According to PBE0, the In–H complex (In_{Zn}–H_{i}) in ZnO has a (0/+2) defect level above the top of the valence band of 2.83 eV.